{"compound": "In–As bond cleavage in In(OH)2(H2O)-AsH2 (a cluster model of InAs) by HF in aqueous solution", "system": "with 3 extra explicit water molecules and 1 M etchant, route where the new group first attaches to the metal", "method": "ωB97M-V/C-PCM//B3LYP-D4", "remark": "this method missed its lab check; the change with temperature is unreliable; the metal has fewer neighbors than in many solids, so may react far more easily than its film; the metal may hold too few waters; ωB97M-V's barriers on metals are below measured ones", "log10 of the Eyring rate per bond in s⁻¹ (80 °C, 1 mol/L of etchant)": -2.4}
{"compound": "Rb–Pt pair (neutral atoms, isolated)", "system": "lowest-lying state found, rV(r)/(Z_1Z_2) in atomic units", "method": "scalar-relativistic r2SCAN", "remark": "not checked against measurements", "screening function (0.35 Å apart)": 0.0826, "screening function (0.4 Å apart)": 0.0650, "screening function (0.45 Å apart)": 0.0515, "screening function (0.5 Å apart)": 0.0406, "screening function (0.6 Å apart)": 0.0259, "screening function (0.7 Å apart)": 0.0175}
{"compound": "orthorhombic titanium disilicide", "space_group": "#70", "system": "interstitial tantalum", "method": "PBEsol on r2SCAN geometries", "remark": "not checked against measurements; a lower, disordered structure isn't counted; it pushes an atom of Ti off its site", "solution energy (against bulk Ta) [eV]": 3.06}
{"compound": "methylated a-SiO2 representing SiOCH, with surface densities of 2.8 nm⁻² for Si-CH3 and 1.4 nm⁻² for OH", "system": "full inhibitor layer of methoxytrimethylsilane (bound by SiMe3(OMe) + H* → SiC3H9* + CH4O), in-plane cell area 1.45 nm², areal density of 0.7 molecules/nm²", "method": "r2SCAN+rVV10", "remark": "another form might fill its gaps; one patch of a glass that a learned potential made; the slab may have a lower form; this layer may not form", "mean length of the Si-O bonds to the surface [Å]": 1.66, "mean Bader charge of a molecule's largest adsorbed fragment [e]": 0.87, "change in the cell's dipole moment from the uninhibited surface (positive if its positive end points outward) [e Å]": 0.18}
{"compound": "Ru substituting for Al at the coincidence interface of RuAl(110) with Ti(0001)", "system": "one antisite atom per 1.26 nm², matched at 10:18 surface cells, rotated by 5.3°, Ti strained by -2.2% and -4.2%", "method": "r2SCAN", "remark": "this method missed its lab check; an idealized interface, with no sites tried inside the Ti; a lower structure may exist; a lower, rearranged form isn't counted; the conductor would break within itself first", "Rice-Wang change in the work of separation per antisite atom (negative if embrittling) (antisite atom on the Ti fracture surface) [eV]": 1.44, "change in the work of separation per area (antisite atom on the Ti fracture surface) [J/m²]": 0.18}
{"compound": "diamond cubic silicon", "system": "nitrogen at a substitutional site, q = +1, n_def = 1 × 10²⁰ cm⁻³, no scattering by free carriers", "method": "r2SCAN + T-matrix and Boltzmann transport", "remark": "this method missed its lab check on dopants that give free carriers", "mean phonon-defect scattering rate (1 THz) [ns⁻¹]": 0.015, "mean phonon-defect scattering rate (1.5 THz) [ns⁻¹]": 0.083, "mean phonon-defect scattering rate (2 THz) [ns⁻¹]": 0.31, "mean phonon-defect scattering rate (3 THz) [ns⁻¹]": 3.2, "mean phonon-defect scattering rate (4 THz) [ns⁻¹]": 29, "mean phonon-defect scattering rate (6 THz) [ns⁻¹]": 73}
{"compound": "HfO2", "space_group": "Pca21", "system": "Al on Hf's site, in its lowest form at each charge", "method": "r2SCAN", "remark": "not checked against measurements", "lowest principal value of the elastic dipole (positive if it expands the crystal) (charge -1, Fermi level at the valence band top) [eV]": -7.5, "middle principal value of the elastic dipole (positive if it expands the crystal) (charge -1, Fermi level at the valence band top) [eV]": -5.4, "highest principal value of the elastic dipole (positive if it expands the crystal) (charge -1, Fermi level at the valence band top) [eV]": 3.8}
{"compound": "gas-phase reaction SbCl3(PH3) → SbCl3 + PH3", "method": "PBE0-D3(BJ)", "remark": "not checked against measurements; a ligand is only loosely held", "bond dissociation enthalpy at 298 K [kJ/mol]": 19.3, "reaction entropy at 298 K and 1 bar [J/(mol K)]": 114}
{"compound": "amorphous Si3N4 film surface with NH2 and NH site densities of 4.3 and 4.3 nm⁻², respectively", "system": "reaction N-H* + MoO2Cl2 → N-MoO2Cl* + HCl at a full inhibitor layer of pinacolborane (bound by HBpin + H* → BC6H12O2* + H2; 1.7 per nm²), less one molecule per cell,, in-plane cell area 1.16 nm², pressure of the gas 10 Pa", "method": "transition-state theory on HSE06-D3(BJ)//r2SCAN+rVV10", "remark": "not checked against measurements; its edge-sharing tetrahedra may be unusually reactive; one patch of a glass that a learned potential made; the slab has a lower form; with estimated vibrations", "Arrhenius activation energy of the reaction from the adsorbed state (400 °C) [eV]": 1.30, "log10 of the rate constant of the reaction from the adsorbed state in s⁻¹ (400 °C)": 3.5, "log10 of the reverse rate constant in s⁻¹ (400 °C)": 9.9, "Arrhenius activation energy of desorption of the gaseous product (400 °C) [eV]": 0.51, "log10 of the rate constant of desorption of the gaseous product in s⁻¹ (400 °C)": 11.5, "log10 of the reaction probability per collision (400 °C)": -1.1}
{"compound": "threefold-coordinated C atom with one dangling bond and three Si neighbours, near the interface between SiO2 and the polar (0001) and (000-1) faces of 4H-SiC (model no. 3)", "system": "0.7 Å into the 4H-SiC from interface 2, the C face, (000-1), of 4H-SiC against SiO2, total charge 0, reaction: C• + H2 → C-H + H", "method": "LC-ωPBE", "remark": "one path at one site in one model; the same calculation in HSE06 missed its lab check", "forward barrier [eV]": 0.37, "reverse barrier [eV]": 0.40, "reaction energy (final less initial state) [eV]": -0.03}
{"compound": "bare amorphous InGaZnO4 substrate", "system": "C atom (in C3H9Si; bonded to 3 H and Si; one of 3 alike) of reacted SiMe3Cl (split into C3H9Si (on O) and Cl (on Zn)), at a coverage of 0.86/nm²", "method": "HSE06 ΔSCF on r2SCAN+rVV10 geometries", "remark": "its lab check passed, but had no case like this; one small patch, and a learned potential made the glass; other products may be lower", "core-level C 1s binding energy (from the vacuum level of the adsorbate-free surface, calibrated to one measured line) [eV]": 290.30}
{"compound": "Be–Ge pair (neutral atoms, isolated)", "system": "energies in the center-of-mass system, collision at zero impact parameter, lowest state found", "method": "scalar-relativistic ωB97M-V", "remark": "not checked against measurements", "distance of closest approach (at 1 eV) [Å]": 1.647, "distance of closest approach (at 3 eV) [Å]": 1.518, "distance of closest approach (at 10 eV) [Å]": 1.271, "distance of closest approach (at 30 eV) [Å]": 0.977, "distance of closest approach (at 100 eV) [Å]": 0.699, "distance of closest approach (at 300 eV) [Å]": 0.4988}
{"compound": "O interstitial in amorphous In-Zn-O (In:Zn = 2:1)", "system": "where, in charge state 0, a peroxide bond joins an O lying 2.07 and 2.37 Å from two In atoms to an O lying 2.02 Å from Zn and 2.26 and 2.28 Å from two In atoms", "method": "DD-PBE0", "remark": "a learned potential made the glass; not checked against measurements, and a related check on crystals missed; one site in one model; includes a lasting rearrangement of the glass", "transition level below conduction band (0/-2) [eV]": 1.10, "transition level above valence band (0/-2) [eV]": 1.42}
{"compound": "(11-23)[1-100] symmetric tilt GB in hcp Hf", "method": "r2SCAN", "remark": "this method missed its lab check", "grain boundary energy [J/m²]": 0.938, "excess volume per area [Å]": 0.20}
{"compound": "polar orthorhombic HfO2 whose cation sites are 6.25% Y and 3.12% Ti, with 1.56% of the O sites vacant to compensate", "system": "all stresses relaxed to zero, one SQS model Hf29Y2TiO63, homogeneous (not domain-wall) switching with polar and spacer layers swapped", "method": "LDA", "remark": "not checked against measurements", "energy of the reversed state relative to the start, with the dopants left in place [meV per formula unit]": 9.8, "spontaneous polarization (half the charge switched along c) [μC/cm²]": 52.2}
{"compound": "SiCl4(ads) → SiCl3(ads) + Cl(ads) on the Co(0001) surface", "method": "RPBE//rev-vdW-DF2", "remark": "DFT didn't follow the whole path", "energy of the transition state relative to the gas-phase reactant [eV]": 1.40}
{"compound": "[Cu(C2H3O2)2(H2O)3](aq)", "system": "square pyramidal, doublet, ligand bound by 2 carboxyl O; ligand, in any protonation state: acetate", "method": "ωB97M-V/SMD//B3LYP-D4 with no outer waters", "Wiberg bond order from Cu to the ligand's carboxyl O": 0.23, "lowest Wiberg bond order from Cu to water": 0.06, "highest Wiberg bond order from Cu to water": 0.18}
{"compound": "vacant O site in amorphous In–Ga–Zn oxide (In:Ga:Zn = 3:1:2)", "system": "EF at the CBM, referenced to ½O2", "method": "HISS", "remark": "a learned potential made the glass; not checked against measurements; some of its traps are shallow in r2SCAN, and may ionise in a larger cell", "standard deviation over sites of the formation energy (charge 0) [eV]": 0.44}
{"compound": "Si at the Σ9 (114)[1-10] symmetric tilt grain boundary in fcc Rh", "system": "substituting for Rh on the boundary plane, one solute atom per 1.23 nm²", "method": "r2SCAN", "remark": "this method missed its lab check", "segregation energy from a substitutional site in bulk Rh (negative if bound) [eV]": -0.27}
{"compound": "the gas-phase dissociative electron attachment e⁻ + SiCl3(StBu) → SiCl3⁻ + StBu", "method": "PBE0-D3(BJ)//ωB97X-D3(BJ)", "remark": "not checked against measurements", "thermochemical threshold energy at 0 K [eV]": 0.84}
{"compound": "the reaction MoH2* + H* → MoH* + H2* on Mo(110)", "method": "harmonic transition-state theory on RPBE//rev-vdW-DF2", "remark": "only an estimate, as no saddle converged", "log10 of the forward rate constant in s⁻¹ (200 °C, per site at unit coverages)": 1.6, "log10 of the forward rate constant in s⁻¹ (300 °C, per site at unit coverages)": 3.8, "log10 of the forward rate constant in s⁻¹ (400 °C, per site at unit coverages)": 5.3, "log10 of the backward rate constant in s⁻¹ (300 °C, per site at unit coverages)": 11.6}
{"compound": "zinc blende AlN with Zn on 16.7% of the cation sites and Ta on 8.33% of the cation sites", "system": "stress-free, one quasi-random Al36Zn8Ta4N48 cell", "method": "HSE06 on r2SCAN+rVV10 geometries", "remark": "this method missed its lab check", "calculated band gap (counting any defect levels) [eV]": 1.58}
{"compound": "monoclinic ZrO2", "space_group": "P21/c", "system": "Si on Zr's site next to a vacancy of O, in its lowest form at each charge", "method": "HSE06", "remark": "not checked against measurements", "lowest principal value of the elastic dipole (positive if it expands the crystal) (charge 0) [eV]": 0.1, "middle principal value of the elastic dipole (positive if it expands the crystal) (charge 0) [eV]": 2.4, "highest principal value of the elastic dipole (positive if it expands the crystal) (charge 0) [eV]": 6.0}
{"compound": "Ir(111), with a quarter layer of O in fcc hollows (2×2)", "system": "C atom (bonded to H, 2 C and Pt; one of 3 alike) of intact adsorbed Pt(MeCp)Me3, coverage 0.98 per nm²", "method": "RPBE ΔSCF on r2SCAN+rVV10 geometries", "remark": "not checked against measurements", "core-level C 1s binding-energy shift (relative to C bonded to H, 2 C and Pt in gaseous Pt(MeCp)Me3, 1.42, 1.43 and 2.33 Å from its heavy neighbours, after adding the adsorbate-free surface's work function) [eV]": 0.01}
{"compound": "the gas-phase dissociative electron attachment e⁻ + ZnCl(OPh) → Zn(OPh)⁻ + Cl", "method": "ωB97M-V//ωB97X-D3(BJ)", "remark": "not checked against measurements", "thermochemical threshold energy at 0 K [eV]": 2.17}
{"compound": "hydroxylated anatase TiO2(001) with 4.7 terminal OH/nm²", "system": "reaction O-H* + O-Ti(NMe2)3* → (O)2Ti(NMe2)2* + HNMe2 (later ligand exchange; following O-H* + Ti(NMe2)4 → O-Ti(NMe2)3* + HNMe2; the grafted Ti is bonded to one O of the surface), surface cell area 1.28 nm²", "method": "RPBE//r2SCAN+rVV10", "remark": "r2SCAN+rVV10 missed its lab check on barriers; may be largely strain", "activation barrier (from an intermediate) [eV]": 0.12, "reverse barrier (from the adsorbed products) [eV]": 0.03, "overall barrier (largest rise from any state to a later one, desorption included) [eV]": 0.12}
{"compound": "wurtzite GaN with Mg on 16.7% of the cation sites and Ti on 16.7% of the cation sites", "system": "(0001) film at 0% biaxial strain, one quasi-random Ga32Mg8Ti8N48 cell", "method": "r2SCAN", "remark": "not checked against measurements", "longitudinal sound speed along c at open circuit [km/s]": 7.65}
{"compound": "the aqueous cleavage of the Ge-Si bond of Ge(SiH3)(OH)2-SiH3 (a cluster model of SiGe) by HF2⁻", "system": "3 further explicit waters, etchant at 1 mol/L, associative path", "method": "LC-ωPBE-D3(BJ)/SMD//B3LYP-D4", "remark": "this method missed its lab check", "Gibbs energy of the reactant complex relative to the separated reactants (25 °C) [kJ/mol]": 21.9, "Gibbs energy of the first transition state relative to the separated reactants (Ge-F forms, 25 °C) [kJ/mol]": 52.6, "Gibbs energy of the first intermediate relative to the separated reactants (adduct, 25 °C) [kJ/mol]": 32.1, "Gibbs energy of the second transition state relative to the separated reactants (Ge-Si breaks, 25 °C) [kJ/mol]": 149.5, "Gibbs energy of the second intermediate relative to the separated reactants (with the bond broken and a new group on the center, 25 °C) [kJ/mol]": 139.8, "Gibbs energy of the third transition state relative to the separated reactants (H transfer, 25 °C) [kJ/mol]": 141.2}
{"compound": "gaseous AlMe3(C2H4)⁻", "system": "doublet, anion of: (ethylene)trimethylaluminium", "method": "ωB97X-D3(BJ)", "zero-point energy [eV]": 4.222}
{"compound": "zinc-blende aluminum arsenide", "system": "germanium at the arsenic position", "method": "HSE06", "remark": "not checked against measurements", "transition level above valence band (0/-1) [eV]": 0.45, "transition level below conduction band (0/-1) [eV]": 1.64}
{"compound": "OSG (SiCOH) with two methyl groups per three Si atoms (modeled as Si27C18O45H54)", "system": "one NO molecule, at the bottleneck in one periodic cell, closest contact 2.51 Å between O of the gas and H of the glass, opening centred 1.74 Å from the nearest atom of the undisturbed structure", "method": "rev-vdW-DF2 on r2SCAN+rVV10 geometries", "remark": "not checked against measurements; the glass is a bond-switching model; the search can miss sites where the gas takes an electron or reacts; what the saddle joins is unconfirmed; the top is approximate, as no saddle converged", "barrier to permeation (highest point of the easiest path through the glass, relative to the free gas) [eV]": -0.02}
{"compound": "clean Cu(111) compared with amorphous SiO2 with an OH density of 4.1 nm⁻²", "system": "initial uptake of trichloro(cyclopentadienyl)hafnium after the inhibitor (dimethylamino)trimethylsilane (100 Pa; a layer with a one-molecule gap in each cell wherever it stays), at 10 Pa precursor", "method": "transition-state theory on rev-vdW-DF2//r2SCAN+rVV10 (no better than guessing on published processes)", "remark": "this method missed its lab check on sticking probabilities; first steps on ideal surfaces, not a film's selectivity; one patch of a glass that a learned potential made; the limits are for a further step that takes 1 s or no time; the slab has a lower form; this approach missed its lab check on selectivity; uptake on SiO2 may be too high", "lower limit of log10 of the uptake rate on Cu(111) over that on SiO2 (150 °C)": -2.4, "lower limit of log10 of the uptake rate on Cu(111) over that on SiO2 (250 °C)": -4.2, "upper limit of log10 of the uptake rate on Cu(111) over that on SiO2 (150 °C)": 7.1, "upper limit of log10 of the uptake rate on Cu(111) over that on SiO2 (250 °C)": 6.3}